We ran LDA (VWN) on LaRh₃In₄ [Im3̄m] (remark: doubtful: it includes the strain energy of another functional's geometry) and found that its ΔH_mix relative to RhIn (Pm3̄m) and LaIn (Pm3̄m) is 531.2 meV atom⁻¹.